Simulation summary

Q: What does r2SCAN+D3(BJ) give for SrVI₄ (strontium vanadium iodide) (No. 10) (remark: doubtful)?
A: The hole mass (harmonic mean over directions) is 2.708 m_e.